Computed values

Task: estimate the HSE06 result for N_O-H complex near the a-HfO2/a-InGa3Zn2O8 interface (0.6 Å into the a-InGa3Zn2O8 from interface 1) (remark: one site in one model; the glass itself may hold the carrier; the passivant doesn't stay bonded at the defect; includes a wider rearrangement of the stack; an unsure charge correction; this method missed its lab check).
Answer: (+6/+5) charge transition level above the VBM of amorphous InGa3Zn2O8 1.93 eV